Computed values

[PBEsol ΔSCF on r2SCAN+rVV10 geometries] amorphous InGaZnO4 with 6.9 OH per nm², N atom (in C12H33N4Zr; bonded to 2 C and Zr; one of 2 alike) of reacted Zr(NEtMe)4 (turned into C12H33N4Zr (with H from the slab, on Ga and O)), coverage 0.43 per nm² (remark: not checked against measurements; one small patch, and a learned potential made the glass; the surface is metastable, as it has a lower form; other products may be lower): N 1s core-electron binding energy shift ΔCEBE relative to N with 2 C and Zr as bonded neighbours in Zr(NEtMe)4 vapour = -0.81 eV
[r2SCAN ΔSCF on r2SCAN+rVV10 geometries] SiO2(101) (α-cristobalite, single SiOH: 4.9 nm⁻²), N atom (in C10H24N3O3W; bonded to 2 C and W) of the adsorbed product of the step O-W(NtBu)2(NMe2)* + O3 → O-W(NtBu)2(NMeCH2-OOOH)* (earlier: W(NtBu)2(NMe2)2 binds at O-H and loses NMe2 as HNMe2), coverage 0.61 per nm² (remark: not checked against measurements; the product may have lower forms): ΔE_B(N 1s) w.r.t. N bonded to 2 C and W in gas-phase W(NtBu)2(NMe2)2 = 0.88 eV, initial-state part of the N 1s shift (relative to N bonded to 2 C and W in gaseous W(NtBu)2(NMe2)2) = 1.37 eV, final-state (screening) part of the N 1s shift (relative to N bonded to 2 C and W in gaseous W(NtBu)2(NMe2)2) = -0.49 eV
[r2SCAN ΔSCF on r2SCAN+rVV10 geometries] clean monoclinic HfO2(-111) surface, N atom (bonded to 2 C and Si) of intact adsorbed SiH(NMe2)3, coverage 0.76 per nm² (remark: not checked against measurements): N 1s core-level shift relative to N bonded to 2 C and Si in gas-phase SiH(NMe2)3 = -0.36 eV, N 1s core-electron binding-energy shift excluding final-state relaxation, relative to N coordinated by 2 C and Si in gas-phase SiH(NMe₂)₃ = 0.75 eV, ΔBE_FS(N 1s) vs. N bonded to 2 C and Si in gas-phase HSi(NMe2)3 = -1.11 eV